Relaxed structures from a DFT study of an adatom of F on free-standing monolayer SnSe (puckered)

They can include metastable forms and reference structures, such as a clean host or a free molecule. Learned potentials proposed many of the starting structures, and made any amorphous part.

A slab (FSe98Sn98, charge -1), relaxed in r2SCAN+rVV10:
197
Lattice="29.1765 0 0 0 31.4461 0 0 0 19" pbc="T T F"
Sn 8.308 0.002 6.905
Sn 12.495 0.029 6.898
Sn 16.672 0.039 6.895
Sn 20.849 0.028 6.897
Sn 25.035 0.001 6.907
Sn 4.1 0.098 6.948
Sn 0.091 4.376 6.863
Sn 4.078 4.374 6.861
Sn 8.296 4.487 6.887
Sn 12.488 4.521 6.883
Sn 16.672 4.524 6.882
Sn 20.857 4.52 6.883
Sn 25.05 4.485 6.889
Sn 0.014 8.965 6.865
Sn 4.154 8.964 6.864
Sn 8.304 8.998 6.868
Sn 12.482 9.006 6.871
Sn 16.672 9.019 6.87
Sn 20.863 9.005 6.87
Sn 25.041 8.996 6.868
Sn 0.006 13.508 6.868
Sn 4.162 13.508 6.868
Sn 8.325 13.51 6.868
Sn 12.496 13.517 6.868
Sn 16.672 13.512 6.868
Sn 20.848 13.516 6.867
Sn 25.02 13.509 6.867
Sn 0.002 18.024 6.878
Sn 4.166 18.024 6.877
Sn 8.332 18.021 6.875
Sn 12.502 18.015 6.872
Sn 16.672 18.017 6.871
Sn 20.843 18.014 6.872
Sn 25.013 18.02 6.875
Sn 0.003 22.53 6.895
Sn 4.165 22.529 6.894
Sn 8.334 22.522 6.886
Sn 12.501 22.513 6.881
Sn 16.672 22.5 6.88
Sn 20.843 22.512 6.881
Sn 25.011 22.522 6.887
Sn -0.001 27.031 6.928
Sn 4.168 27.029 6.925
Sn 8.323 27.021 6.901
Sn 12.5 26.99 6.894
Sn 16.672 26.991 6.894
Sn 20.844 26.989 6.893
Sn 25.02 27.021 6.903
Sn 0.065 0.1 6.961
Se 2.084 2.52 6.957
Se 6.249 2.584 7.146
Se 10.417 2.649 7.141
Se 22.928 2.648 7.142
Se 14.586 2.658 7.14
Se 18.758 2.658 7.141
Se 2.084 7.096 7.122
Se 6.25 7.131 7.119
Se 10.404 7.134 7.123
Se 22.941 7.132 7.123
Se 27.096 7.13 7.12
Se 14.584 7.153 7.125
Se 18.76 7.153 7.124
Se 2.084 11.644 7.12
Se 6.246 11.642 7.119
Se 14.584 11.646 7.118
Se 18.761 11.646 7.118
Se 27.1 11.641 7.119
Se 10.418 11.652 7.121
Se 22.927 11.651 7.12
Se 10.415 16.147 7.121
Se 14.587 16.145 7.121
Se 18.757 16.145 7.12
Se 22.93 16.146 7.121
Se 2.084 16.152 7.124
Se 6.249 16.151 7.124
Se 27.096 16.151 7.124
Se 6.249 20.648 7.133
Se 10.416 20.642 7.129
Se 14.586 20.63 7.127
Se 18.758 20.63 7.127
Se 22.928 20.641 7.129
Se 27.096 20.649 7.134
Se 2.084 20.65 7.137
Se 10.426 25.12 7.137
Se 14.593 25.116 7.142
Se 18.751 25.116 7.143
Se 22.918 25.12 7.138
Se 14.592 29.612 7.148
Se 18.752 29.612 7.149
Se 27.099 2.583 7.152
Se 2.083 25.141 7.161
Se 6.25 25.137 7.151
Se 27.094 25.137 7.152
Se 2.082 29.609 7.183
Se 6.255 29.592 7.173
Se 10.433 29.593 7.161
Se 22.91 29.593 7.163
Se 27.088 29.592 7.179
Se 0.005 4.837 9.54
Se 4.166 4.838 9.537
Se 8.319 4.879 9.546
Se 12.499 4.91 9.545
Se 16.672 4.915 9.542
Se 20.846 4.91 9.545
Se 25.026 4.878 9.548
Se 0.007 9.378 9.527
Se 4.163 9.379 9.526
Se 8.331 9.396 9.53
Se 12.494 9.396 9.531
Se 16.673 9.405 9.532
Se 20.851 9.395 9.531
Se 25.014 9.395 9.53
Se 0.002 13.897 9.531
Se 4.166 13.897 9.531
Se 8.331 13.895 9.53
Se 12.503 13.899 9.53
Se 16.672 13.893 9.53
Se 20.842 13.899 9.53
Se 25.014 13.894 9.53
Se 0.001 18.396 9.541
Se 4.167 18.396 9.541
Se 8.334 18.394 9.538
Se 12.5 18.386 9.535
Se 16.672 18.384 9.534
Se 20.845 18.386 9.535
Se 25.011 18.393 9.538
Se 12.508 22.868 9.545
Se 16.672 22.861 9.545
Se 20.836 22.868 9.545
Se 4.203 0.317 9.62
Se 29.137 0.312 9.633
Se 8.347 0.396 9.57
Se 12.508 0.413 9.559
Se 16.672 0.418 9.558
Se 20.835 0.413 9.558
Se 24.994 0.394 9.572
Se -0.001 22.885 9.559
Se 4.169 22.885 9.559
Se 8.337 22.88 9.55
Se 25.007 22.88 9.551
Se 8.359 27.341 9.566
Se 24.983 27.34 9.568
Se 4.174 27.363 9.592
Se 12.519 27.353 9.561
Se 16.672 27.362 9.558
Se 20.824 27.353 9.56
Se 29.172 27.363 9.595
Sn 6.226 2.246 9.819
Sn 27.116 2.243 9.826
Sn 10.407 2.276 9.806
Sn 14.583 2.287 9.805
Sn 18.761 2.286 9.805
Sn 22.936 2.276 9.808
Sn 2.085 6.67 9.793
Sn 6.191 6.715 9.785
Sn 27.157 6.712 9.787
Sn 10.387 6.76 9.787
Sn 14.58 6.779 9.789
Sn 18.765 6.779 9.789
Sn 22.958 6.76 9.787
Sn 2.084 11.239 9.782
Sn 6.236 11.246 9.782
Sn 27.109 11.244 9.782
Sn 10.401 11.263 9.783
Sn 14.578 11.266 9.78
Sn 18.767 11.266 9.78
Sn 22.944 11.262 9.783
Sn 2.084 15.764 9.786
Sn 6.246 15.764 9.786
Sn 10.414 15.764 9.784
Sn 14.587 15.765 9.783
Sn 18.758 15.765 9.783
Sn 22.931 15.763 9.783
Sn 27.098 15.763 9.786
Sn 2.084 20.269 9.799
Sn 6.25 20.269 9.795
Sn 10.418 20.263 9.792
Sn 14.586 20.257 9.79
Sn 18.759 20.256 9.79
Sn 22.926 20.262 9.792
Sn 27.094 20.268 9.796
Sn 14.588 24.736 9.804
Sn 18.756 24.735 9.805
Sn 2.084 24.764 9.82
Sn 6.252 24.762 9.813
Sn 10.418 24.755 9.8
Sn 22.926 24.754 9.801
Sn 27.092 24.762 9.814
Sn 6.252 29.238 9.84
Sn 10.422 29.218 9.823
Sn 14.589 29.234 9.81
Sn 18.755 29.234 9.811
Sn 22.921 29.217 9.825
Sn 27.092 29.236 9.846
Sn 2.084 29.262 9.864
Sn 2.083 1.961 10.455
F 2.097 0.899 12.139
